Computed values

r²SCAN+rVV10 predicts that WSSe monolayer (Se side down) in contact with V (110) has an unrelaxed work of separation W_sep of 1.485 J/m2, a monolayer–substrate separation of 2.332 angstrom, a WF of the contact of 4.969 eV and a change in E_vac after adding the 2D layer of -0.040 eV.
r²SCAN+rVV10 with HSE06 band edges gives the YH2 (110) (Fm-3m)/SnWO4 (010) (Pnna) interface (remark: this method failed a lab check: a barrier's change between two metals on one substrate) an electron barrier height of 0.03 eV and a hole barrier height of 1.75 eV.
r²SCAN+rVV10 gives a film of MoSe2 (0001) (P63/mmc) on TaVO5 (101) (Pnma) a work of separation W_sep of 0.15 J/m2, a smallest cross-interface atomic separation of 2.87 angstrom and an interfacial dipole shift of -1.07 eV.
r²SCAN+rVV10 with HSE06 band edges predicts that the Hf3Si2 (110) (P4/mbm)/Ba3P2O8 (0001) (R-3m) interface (remark: this method failed a lab check: a barrier's change between two metals on one substrate) has an electron barrier height of 2.33 eV and a hole barrier height of 4.73 eV.
r²SCAN+rVV10 with HSE06 band edges gives the Sr3SnO (100) (Pm-3m)/ZrO2 (001) (P42/nmc) interface (remark: this method failed a lab check: a barrier's change between two metals on one substrate) an electron barrier height of 0.82 eV and a hole barrier height of 4.87 eV.
r²SCAN+rVV10 gives a film of MgPd (110) (Pm-3m) on LaGaO3 (001) (Pnma) (remark: this method failed a lab check: work of separation) a work of separation W_sep of 1.67 J/m2.
r²SCAN with hybrid band edges gives amorphous Al0.9Si0.1O1.33N0.15 on 4H-SiC (remark: a learned potential made the glass) a VBO (barrier for holes from 4H-SiC into Al0.9Si0.1O1.33N0.15) of 2.415 eV.
r²SCAN+rVV10 with HSE06 band edges gives the ErMg (100) (Pm-3m)/AgCu2PS4 (010) (Pmn21) interface (remark: this method failed a lab check: a barrier's change between two metals on one substrate; 4f levels left out) an electron barrier height of 1.80 eV and a hole barrier height of 0.70 eV.
a dielectric-dependent hybrid + SOC predicts that the KTa0.5Nb0.5O3/K0.5Ag0.5TaO3 heterojunction, (001) orientation, at the in-plane lattice constant of SrTiO3 (remark: this method failed a lab check: barrier for electrons) has a conduction band discontinuity ΔEc (positive if higher in K0.5Ag0.5TaO3) of 0.474 eV.
a dielectric-dependent hybrid + SOC predicts that the PbHf0.5Sn0.5O3/PbHfO3 heterojunction, (001) orientation, at the in-plane lattice constant of La0.5Bi0.5InO3 has a valence band discontinuity ΔEv (positive if higher in PbHf0.5Sn0.5O3) of -0.156 eV, a calculated energy gap of PbHf0.5Sn0.5O3 of 3.432 eV and a calculated energy gap of PbHfO3 of 3.478 eV.
dielectric-dependent PBE0 predicts that an a-Y0.7P0.3O1.8/GaN gate stack (remark: a learned potential made the glass) has a calculated insulator band gap of 7.059 eV.
r²SCAN+rVV10 with HSE06 band edges gives Ibam Ba2ZnSb2(010) on P42/nmc HfO2(001) a valence band discontinuity ΔEv (positive if higher in Ba2ZnSb2) of 4.39 eV and a conduction band discontinuity ΔEc (positive if higher in Ba2ZnSb2) of -1.30 eV.
r²SCAN gives the 6H-SiC (0001)/Ni3B interface an interface energy E_int of 1.33 J/m2.
r²SCAN+rVV10 with HSE06 band edges gives the OsSb2 (010) (Pnnm)/GeO2 (110) (P42/mnm) interface a valence band discontinuity ΔEv (positive if higher in OsSb2) of 2.77 eV and a conduction band discontinuity ΔEc (positive if higher in OsSb2) of -0.09 eV.
r²SCAN with HSE06 band edges predicts that the β-Ga2O3 (100)/OsO2 interface (remark: this method failed its lab check) has an electron barrier height of 2.70 eV and a hole barrier height of 1.49 eV.
r²SCAN+rVV10 gives a film of Co2Si (100) (Pnma) on AgYTe2 (001) (P-421m) (remark: this method failed a lab check: work of separation) a work of separation W_sep of 2.02 J/m2.
r²SCAN+rVV10 predicts that the TiSi2 (111) (C49 structure)–La (111) interface has an equilibrium interfacial distance d0 of 1.90 angstrom.
r²SCAN with HSE06 band edges predicts that the AlAs (001)/Pd interface (remark: this method failed a lab check: a barrier's change between two contacts on one III–V crystal; this method failed a lab check: a barrier's change between two nitrides or other such compounds on Si or Ge) has an electron barrier height of 0.97 eV and a hole barrier height of 1.02 eV. In the lab, Pd on AlAs shows a Schottky barrier for electrons of 1 eV (300 K, n-type, highest reported value).
r²SCAN with HSE06 band edges gives the ZnTe (110)/Sr interface (remark: this method failed a lab check: a barrier's change between two contacts on one III–V crystal; this method failed a lab check: a barrier's change between two nitrides or other such compounds on Si or Ge) an electron barrier height of 0.71 eV and a hole barrier height of 1.25 eV.
HSE06 gives Ga in place of Si at the interface of NiSi(010) on Si(001) (1.69×10¹⁴ per cm²) (remark: an idealized interface; the same calculation in r2SCAN failed its lab check) an energy of the substitutional solute deep inside the Si region, relative to the primary interface site of 1.23 eV, a solute energy relative to the main interface site (Si site, third atomic layer on the Si side) of 0.74 eV, an energy change on moving the impurity from the main interface site to the Si site in the second atomic layer of NiSi of 0.00 eV, a site energy for Si-site substitution in the third atomic plane of NiSi (referenced to the main interfacial site) of 0.08 eV and a dopant energy on the Si sublattice deep inside NiSi, relative to the primary interface site of 0.23 eV.
r²SCAN with HSE06's opening predicts that SiO2(amorphous)/HfO2(largely crystalline) with a layer of ThO_x (remark: a learned potential made the glass) has a calculated electronic band gap of the slab model of 5.085 eV.
r²SCAN+rVV10 gives a film of TiSi (110) (Pnma) on K3Sb (10-11) (P63/mmc) a smallest cross-interface atomic separation of 2.78 angstrom and an interfacial dipole shift of 2.58 eV.
r²SCAN+rVV10 with HSE06 band edges gives the Ba2TiSi2O8 (100) (P4bm)/AlAsO4 (0001) (P3121) interface a valence band discontinuity ΔEv (positive if higher in Ba2TiSi2O8) of 0.21 eV and a conduction band discontinuity ΔEc (positive if higher in Ba2TiSi2O8) of -0.16 eV.
r²SCAN+rVV10 with HSE06 band edges predicts that the SiO2 (100) (I-42d)/InGaP2 (100) (P-4m2) [zincblende (110)] interface has a valence band discontinuity ΔEv (positive if higher in SiO2) of -3.85 eV and a conduction band discontinuity ΔEc (positive if higher in SiO2) of 2.20 eV.
r²SCAN predicts that the O-terminated diamond (111)/VP interface has an interface energy E_int of -4.62 J/m2.
r²SCAN+rVV10 predicts that a film of CuTe (001) (Pmmn) on GeSe (100) (Pnma) has a smallest cross-interface atomic separation of 3.48 angstrom and an interfacial dipole shift of -0.25 eV.
r²SCAN with HSE06 band edges gives the CdZnTe2 (001)/WGe2 interface (remark: this method failed a lab check: a barrier's change between two contacts on one III–V crystal; this method failed a lab check: a barrier's change between two nitrides or other such compounds on Si or Ge) an electron barrier height of 0.57 eV and a hole barrier height of 0.91 eV.
r²SCAN+rVV10 gives a film of GeSe (001) (Pnma) on Bi2TeO6 (010) (Cmce) a work of separation W_sep of 0.75 J/m2, a smallest cross-interface atomic separation of 1.80 angstrom and an interfacial dipole shift of -0.57 eV.
a dielectric-dependent hybrid + SOC predicts that PbSnO3/BaZr0.75Sn0.25O3 on BaZr0.75Sn0.25O3(001) (remark: this method failed a lab check: barrier for electrons) has a conduction band discontinuity ΔEc (positive if higher in BaZr0.75Sn0.25O3) of 1.857 eV.
r²SCAN with hybrid band edges gives amorphous B0.8Si0.2O1.6 on Si3Ge (remark: a learned potential made the glass; this method failed its lab check) a CBO (B0.8Si0.2O1.6 minus Si3Ge) of 4.033 eV and a VBO (barrier for holes from Si3Ge into B0.8Si0.2O1.6) of 5.435 eV.
r²SCAN+rVV10 predicts that the TeO2 (101) (paratellurite type)–Cr (110) interface (remark: the interface didn't stay intact; this method failed its lab check) has a work of separation W_sep of 3.05 J/m2, a work of adhesion (limited to the metal's work of cohesion) of 3.05 J/m2 and a Young contact angle θY of 92 °.
r²SCAN+rVV10 predicts that Cd(0001) on ZnWO4(010) (wolframite structure) (remark: this method failed a lab check: a work of adhesion's change between two substrates) has a work of separation W_sep of 0.49 J/m2, a work of adhesion (limited to the metal's work of cohesion) of 0.49 J/m2 and a Young contact angle θY of 86 °.